Simulation summary

Task: estimate the r²SCAN result for tetragonal SrMo2Ge2C (P4/mmm).
Answer: V_zz(C) 2.79 ×10²¹ V/m² and carbon electric field gradient (EFG) asymmetry parameter 0.00

Task: estimate the r²SCAN result for tetragonal Y-Mg-Ag compound Y4Mg3Ag (P4/mmm).
Answer: reflectivity at 450 nm 49 %, reflectivity at 550 nm 52 %, reflectivity at 633 nm 54 % and reflectivity at 650 nm 54 %

Task: estimate the r²SCAN result for SrAu12Al6 (R-3m).
Answer: 5d orbital population per Au atom (occupied states) 9.7, normalized first moment of the occupied Au 5d projected density of states about E_F -5.14 eV, 3p orbital population per Al atom (occupied states) 2.5 and normalized first moment of the occupied Al 3p projected density of states about E_F -4.20 eV

Task: estimate the r²SCAN result for orthorhombic ordered W0.25Mo0.75B (Imm2).
Answer: shear modulus 218 GPa, elastic modulus 538 GPa, Poisson coefficient 0.23, density 10.4 g/cc, bulk modulus 334 GPa and elastic anisotropy index Aᵁ 0.08

Q: What does r2SCAN+rVV10 give for InBi (Immm)?
A: The bulk resistivity times mean free path along the axis where the product is largest is 11.9 ×10⁻¹⁶ Ω m².

Q: What does r2SCAN+rVV10 give for LaAu2Bi (P63/mmc)?
A: The free-carrier plasma frequency is 3.39 eV, the Fermi velocity v_F (rms) is 6.73 ×10⁵ m/s, the product of resistivity and mean free path is 30.8 ×10⁻¹⁶ Ω m², the ħω_p,min is 3.12 eV, the max. plasma freq. is 3.88 eV and the product of bulk resistivity and mean free path (ρ_0λ) along the optimal axis is 23.2 ×10⁻¹⁶ Ω m².

Task: estimate the r²SCAN result for tetragonal Co-Rh-Pt compound CoRh3Pt12 (P4/mmm).
Answer: absolute local spin moment on Co including SOC 2.30 μB, absolute local spin moment on Rh including SOC 0.44 μB, absolute local spin moment on Pt including SOC 0.23 μB and total spin magnetization with SOC 6.21 μB per formula unit

Q: What does r2SCAN shifted to the HSE06 gap+SOC give for tetragonal potassium thallium indium telluride (KTlIn2Te4) (I422)?
A: The ordinary refractive index at 589 nm is 3.71 and the RI at 589 nm (along c) is 4.04.